CCSD(T)//ωB97X-D3(BJ) run on protonolysis reaction Nb(CH₃)₃Cl₂(g) + CH₃OH(g) → Nb(CH₃O)(CH₃)₂Cl₂(g) + CH₄(g) (remark: the same calculation in ωB97M-V missed its lab check on transition metals' reaction enthalpies) finished: enthalpy change from reactants to products at 298 K = -175.6 kJ/mol
HSE06 ΔSCF on r²SCAN+rVV10 geometries run on β-Si3N4(0001) with 6.0 F and 6.0 NH per nm², C atom (bonded to 3 H and C; 1.6 Å above the adsorbate-free surface's top heavy atom) of intact adsorbed AlEt3, coverage 0.67 per nm² (remark: its lab check passed, but had no case like this; at best metastable, as a reacted form is lower) finished: BE(C 1s) relative to E_vac of the surface prior to adsorption (single-line experimental calibration) = 289.37 eV
GGA-PBEsol run on single Ge atom adsorbed on Zr(0001) finished: shortest interatomic distance to Zr at the top of the lowest hopping barrier = 2.65 Å, z_TS − z_top(clean) for the lowest-barrier hop = 1.86 Å, magnitude of the adatom's Hirshfeld spin moment at the transition state of the lowest-barrier hop = 0.00 μB
RPBE//rev-vdW-DF2 run on the reaction Rh(EtCp)(chd)(g) + 2 chd(g) → Rh(s) + 3 C6H6(g) + 7/2 C2H2(g) + 4 H2(g), chd: 1,3-cyclohexadiene (remark: this method missed its lab check, putting depositions too far uphill) finished: electronic contribution to the reaction energy = 6.90 eV, Δ_rG at 200 °C, p_i = 1 bar for every gas = 0.64 eV, Δ_rG at 300 °C, p_i = 1 bar for every gas = -0.42 eV, Δ_rG at 400 °C, p_i = 1 bar for every gas = -1.50 eV
ωB97M-V with measured sublimation enthalpies and rev-vdW-DF2's formation energy of the solid run on reaction 1/2 [ScBr3]2(g) + 4 SiHCl3(g) → ScSi(s) + 3 SiBrCl3(g) + 1/2 H2(g) + 3 HCl(g) (remark: this method missed its lab check) finished: enthalpy of reaction at 298 K = 3.52 eV
r²SCAN run on ordered Hf₀.₅Zr₀.₅O₂ (space group Pc, #7), N_{O}–Ta_{Hf} pair, -2 charge state, polar o-phase, Hf and Zr ordered on alternate (001) planes, O site with O–Hf = 2.13–2.25 Å (×2) and O–Zr = 2.13–2.26 Å (×2) (remark: such values missed their lab check, which had only other elements) finished: Hf 4f E_B(defective) − E_B(pristine) in the initial-state picture for an atom 2.6 Å from the defect centre = -0.47 eV, Zr 3d E_B(defective) − E_B(pristine) in the initial-state picture for an atom 2.6 Å from the defect centre = -0.43 eV, Zr 3d E_B(defective) − E_B(pristine) in the initial-state picture for an atom 2.8 Å from the defect centre = -0.42 eV, Zr 3d E_B(defective) − E_B(pristine) in the initial-state picture for an atom 3.4 Å from the defect centre = -0.97 eV, Zr 3d E_B(defective) − E_B(pristine) in the initial-state picture for an atom 3.7 Å from the defect centre = -0.49 eV, Hf 4f E_B(defective) − E_B(pristine) in the initial-state picture for an atom 3.8 Å from the defect centre = -0.44 eV
rev-vdW-DF2 run on a bilayer of H-WSeTe (Se-W-Te from the bottom) in AbA CaC stacking, sites lettered from the bottom, anions in capitals (remark: not checked against measurements) finished: absolute VBM position (referenced to the vacuum above) = -4.194 eV, CBM energy referenced to the top-surface vacuum level = -3.406 eV
r²SCAN run on zinc-blende GaAs (space group F-43m), Be on Ga's site next to Si on Ga's site, charge 0, atom: As with 1 Be at 2.34 Å, 1 Si at 2.39 Å and 2 Ga at 2.48 Å, 2.3 Å from the defect finished: ground-state Bader charge of As = -0.94 e, change in As Bader charge relative to the perfect crystal = -0.27 e
r²SCAN ΔSCF on r²SCAN+rVV10 geometries run on NiSi(010) (clean surface, Pnma indexing, b = shortest axis), C atom (bonded to 3 H and C; one of 4 alike) of intact adsorbed Si(OEt)4, coverage 0.44 × 10¹⁴ cm⁻² (remark: not checked against measurements; the thin slab distorts; the surface is metastable, as it has a lower form) finished: core-level C 1s binding-energy shift (relative to C bonded to 3 H and C in gaseous Si(OEt)4, after adding the adsorbate-free surface's work function) = -0.16 eV, initial-state part of the C 1s shift (relative to C bonded to 3 H and C in gaseous Si(OEt)4, after adding the adsorbate-free surface's work function) = 1.56 eV, final-state (screening) part of the C 1s shift (relative to C bonded to 3 H and C in gaseous Si(OEt)4, after adding the adsorbate-free surface's work function) = -1.72 eV
rev-vdW-DF2 run on TiN(111), with a full layer of O in the places of the next N, and H on one O in three, band of the O-H stretch of OH bonded to three Ti (4 modes per cell), 0.9 nm² cell (remark: not checked against measurements; an idealized termination) finished: IR intensity per cell with the field normal to the surface = 140 km/mol
rev-vdW-DF2 run on loss of one O atom from adsorbed O₃ to the Ni(111) surface, leaving O₂* and O* (remark: this method missed its lab check; a stray imaginary mode, so a lower structure may lie near; it probably has a faster way to split; no saddle, as the path falls straight to the products; further bonds break past the saddle) finished: E_max(proposed path) − E(adsorbed reactant) = 0.00 eV
rev-vdW-DF2 run on solid Gd(C5H4SiMe3)3 (C5H4SiMe3 has SMILES C[Si](C)(C)c1cc[cH-]c1), molecular crystal, orthorhombic, Pbca, Z = 8 (remark: this method missed its lab check on differences between like compounds; this functional's sublimation energies depend on the pseudopotentials) finished: energy of sublimation in the static-lattice approximation = 156.5 kJ/mol, sublimation enthalpy at 298 K, estimated as the static lattice energy magnitude minus 2RT = 151.6 kJ/mol, ΔE (crystal → unrelaxed gas-phase molecules) = 165.3 kJ/mol, molecular relaxation energy (gas-phase minimum minus isolated molecule at its crystal geometry) = -8.8 kJ/mol
r²SCAN-D4//ωB97X-D3(BJ) run on gas-phase reaction WF6 + Si(OH)(OSiH3)3 → W(OH)F5 + SiF(OSiH3)3, second reactant: a molecular model of a lone silanol; surface modeled: silica (remark: not checked against measurements) finished: enthalpy change from reactants to products at 298 K = -18.7 kJ/mol
PBEsol on r²SCAN geometries run on ZrC (space group Fm-3m, #225), Nb dissolved, chemical-potential range limited by precipitation of the pure elements or by vacancies forming spontaneously, without other compounds as competing phases (remark: the same calculation in r2SCAN missed its lab check; this route is in doubt) finished: equilibrium activation energy Q for diffusion via Zr vacancies in the Zr-rich limit, measured from its lowest-energy site = 12.18 eV, equilibrium activation energy Q for diffusion via Zr vacancies in the C-rich limit, measured from its lowest-energy site = 11.21 eV
rev-vdW-DF2 run on clean Si₀.₇₅Ge₀.₂₅(001) (2 × 1), band of the wag of PH2 bonded to Si (one mode per cell) at the reacting site after the step PH3(g) → PH2* + H* (at the two atoms of one dimer (bare Si and bare Si)), simulation cell of 2.4 nm² (remark: not checked against measurements; the product may have lower forms) finished: IR intensity per cell with the field normal to the surface = 1.5 km/mol
RPBE//rev-vdW-DF2 run on reaction Si(CH3)3(N(C(CH3)(NCH(CH3)2))(CH(CH3)2))* → Si(CH3)2(N(C(CH3)(NCH(CH3)2))(CH(CH3)2))* + CH3* on Co(0001) finished: E_TS relative to the gas-phase reactant = 3.86 eV
RPBE on rescaled rev-vdW-DF2 geometries run on O in-diffusion at the Si-terminated (10-11) surface of hexagonal MoSi₂, adsorbed oxygen at 5.6 atoms per nm² (4 per cell), only the most loosely bound atom below the surface, moving from its most favorable site at most 2.15 Å deep to the most favorable one between 2.15 and 4.3 Å deep (remark: not checked against measurements; not the effective barrier, as the route passes a lower minimum that would trap the atom) finished: energy of the saddle point relative to the starting site, without zero-point energy = 1.55 eV
r²SCAN with a full core hole run on amorphous In-Ga mixed oxide with a molar In-to-Ga ratio of 1:5, O atom (neighbours Ga at 1.82 Å (which has 4 O), Ga at 1.86 Å (5 O), Ga at 2.10 Å (5 O); 2.21 Å from the defect) at an O vacancy (charge +2; the missing O was bonded to 3 Ga; nearest metals Ga at 2.0 Å, Ga at 2.0 Å, Ga at 2.3 Å, Ga at 2.8 Å and Ga at 3.0 Å) (remark: such values missed their lab check; a learned potential made the glass) finished: ΔE_onset (O K-edge XAS, relative to the same atom without the defect) = -0.80 eV, E_centroid(with defect) − E_centroid(without defect) for the same atom's O K-edge absorption = -0.58 eV
PBE0-D3(BJ)//ωB97X-D3(BJ) run on protolysis Si(CH₃)₃(N(CH₃)₂) + HBr → SiBr(CH₃)₃ + HN(CH₃)₂ (gas phase) finished: enthalpy change from reactants to products at 298 K = -57.0 kJ/mol
ωB97M-V/SMD//B3LYP-D4 run on aqueous cleavage of the Si-O bond of Si-OH at a bridgehead of the cage Si(OSiH2O)3SiH (a cluster model of SiO2) by water (helped by H3PO4), explicit solvation by 3 further H2O, 1 mol dm⁻³ etchant, associative mechanism as an alternative to the lowest route found (remark: this method missed its lab check) finished: Gibbs energy of activation at 25 °C taken as the largest increase from the reactants or any preceding minimum = 84.3 kJ/mol
PBEsol on HSE06 geometries run on c-In₂O₃, Ru_{In} defect, charge +1, spin 1, on the In site with 6 O at a mean 2.18 Å, about Ci symmetry, nucleus: Ru with 6 O at 1.97 to 2.05 Å, part of the defect and with the most spin (remark: transition-metal guests' couplings missed their lab check; the orbital term is left out, and may be large) finished: A_iso(¹⁰¹Ru) = 47.6 MHz, dipolar hyperfine coupling T of ruthenium-101 (A∥ = a_iso + 2T) = -16.4 MHz
PBEsol ΔSCF on r²SCAN+rVV10 geometries run on fluorinated monoclinic HfO2(001), with 7.6 bridging F per nm², Br atom (bonded to H, and to Hf of the surface) of intact adsorbed HBr, coverage 0.95 per nm² (remark: not checked against measurements; one of several forms of this termination; the surface is metastable, as it has a lower form; at best metastable, as a reacted form is lower) finished: Br 3d5/2 binding energy shift relative to Br bonded to H in gas-phase HBr = -0.48 eV
r²SCAN on HSE06 geometries run on ZnO, Ru_{Zn} defect, charge 0, spin 2, about Cs symmetry, nucleus: O with 4 Zn at 1.96 to 1.98 Å, 5.0 Å from the atom with the most spin, mean of 4 alike (remark: the sign means little, as η is near 1) finished: ¹⁷O quadrupolar coupling constant C_Q = 0.27 MHz
LAK on r²SCAN geometries run on amorphous In-Ga-Zn-O (In:Ga:Zn = 3:2:1), Ga atom (bonded to 5 O; 3.77 Å from the defect) at interstitial H (charge -1; as a hydroxyl; nearest metals In at 2.6 Å, Ga at 2.6 Å, In at 2.6 Å, In at 2.6 Å and Ga at 2.9 Å) (remark: such values missed their lab check; a learned potential made the glass; it may ionize in a larger cell; metals trap two of the electrons, and in HSE06 such forms are almost never as stable as charge +1) finished: ⁷¹Ga NMR quadrupolar coupling parameter C_Q = 8.4 MHz
HSE06 on r²SCAN geometries run on amorphous In-Ga-Zn-O (In:Ga:Zn = 3:1:1), O atom (bonded to 1 In, 1 Ga and 1 Zn at 1.82 to 2.09 Å) (the higher in coupling of 2 such), pristine structure from quench run 8 (remark: such values missed their lab check; a learned potential made the glass) finished: C_Q(¹⁷O) = 4.94 MHz
rev-vdW-DF2 run on Si(100)-(2×1):H with one H bonded to each Si of every dimer, band of the rock of CH3 bonded to C (mixed with the skeletal bend at Mo bonded to three N and Si; skeletal bend at C bonded to three C and N; the 4th highest in wavenumber of 5 such; one mode per cell) at the reacting site after the step Si-H* + Mo(NtBu)2(NMe2)2 → Si-Mo(NtBu)2(NMe2)* + HNMe2, simulation cell of 1.2 nm² (remark: not checked against measurements; the product may have lower forms) finished: IR intensity per cell with the field normal to the surface = 0.0 km/mol
DD-r²SCAN run on CdTe, Bi_{Cd} defect, charge-state-specific ground-state geometry (remark: not checked against measurements) finished: relaxation volume in charge state +1 with the Fermi level at the valence band maximum = 23.5 Å3, relaxation volume in charge state +1 with the Fermi level at the conduction band minimum = 36.9 Å3, rate of change of the formation energy with equibiaxial tensile strain in (001), charge +1, Fermi level at the top of the valence band = -40 meV/%, formation energy change per unit tensile strain under [110] uniaxial stress, q = +1, E_F at the valence band maximum = -20 meV/%
r²SCAN run on amorphous Ga-Zn mixed oxide with a molar Ga-to-Zn ratio of 1:5, O atom (bonded to 1 Ga and 3 Zn; 3.40 Å from the defect) at an O vacancy holding one H (charge -1; as H on metal; the missing O was bonded to 1 Ga and 3 Zn; nearest metals Ga at 1.7 Å, Zn at 1.8 Å, Zn at 2.3 Å, Zn at 2.6 Å and Zn at 3.1 Å) (remark: not checked against measurements; a learned potential made the glass; it may ionize in a larger cell; metals trap two of the electrons, and in HSE06 such forms are almost never as stable as charge +1; without the cell's charged background, about 0.2 eV higher per unit of positive charge; with the core hole its sign may differ) finished: O 1s binding energy shift without final-state effects, relative to the O average in the defect-free film = 0.33 eV, ΔE_B(O 1s, initial state) with respect to the same site in the defect-free cell = -0.29 eV
harmonic transition-state theory on r²SCAN+rVV10//rev-vdW-DF2 run on TaF₄–F bond-breaking step TaF₅* → TaF₄* + F* on Al-terminated Al₃Ta(110) with 7.2 CH₃ nm⁻² preadsorbed, A = 1.4 nm² (remark: the same calculation in rev-vdW-DF2 missed its lab check on clean surfaces' barriers; an adsorbed state may be short-lived; the layer has a lower arrangement that the search missed; the saddle has no imaginary mode on a rigid slab; the layer rearranges into a lower form than its reference; may be too fast, as any rise to the separated fragments isn't counted) finished: log10 k_fwd (s⁻¹) at 200 °C = 9.9, log10 k_fwd (s⁻¹) at 300 °C = 10.4, log10 k_fwd (s⁻¹) at 400 °C = 10.8
LAK with a full core hole on r²SCAN geometries run on amorphous In-Zn mixed oxide with a molar In-to-Zn ratio of 1:2, O atom (neighbours Zn at 1.97 Å (which has 4 O), Zn at 2.01 Å (4 O), In at 2.15 Å (6 O), Zn at 2.20 Å (4 O); 3.18 Å from the defect) at an O vacancy (charge 0; the missing O was bonded to 2 In and 2 Zn; nearest metals In at 1.7 Å, Zn at 2.1 Å, Zn at 2.4 Å, In at 2.6 Å and Zn at 3.2 Å) (remark: such values missed their lab check; a learned potential made the glass; it may ionize in a larger cell) finished: ΔE_onset (O K-edge XAS, relative to the same atom without the defect) = -0.05 eV, E_centroid(with defect) − E_centroid(without defect) for the same atom's O K-edge absorption = -0.03 eV
r²SCAN ΔSCF on r²SCAN+rVV10 geometries run on α-cristobalite SiO₂(101) slab with single (Q3) silanols at a coverage of 4.9 nm⁻², C atom (in C2H6GaO3; bonded to 3 H and Ga) of the adsorbed product of the step O-GaMe2* + O3 → O-GaMe(OOOMe)* (earlier: GaMe3 binds at O-H and loses Me as CH4), coverage 0.61 × 10¹⁴ cm⁻² (remark: its lab check passed, but had no case like this; the product may have lower forms) finished: BE(C 1s) relative to E_vac of the surface prior to adsorption (single-line experimental calibration) = 289.82 eV
PBEsol on HSE06 geometries run on β-Ga₂O₃, Fe_{Ga}–Hᵢ pair, q = 0, S = 2, 6-coordinate Ga site, mean Ga–O distance 2.00 Å, near-C1 symmetry finished: total net spin on iron atoms = 3.64 electrons, total net spin on gallium atoms = -0.01 electrons, total net spin on hydrogen atoms = 0.01 electrons, total net spin on oxygen atoms = 0.37 electrons